{"formula": "cubic La3Cu3Bi4", "sg": "I-43d, No. 220", "xc": "r2SCAN's bands fitted to HSE06's (with spin-orbit coupling)", "input bandgap (HSE06+SOC) [eV]": 0.26}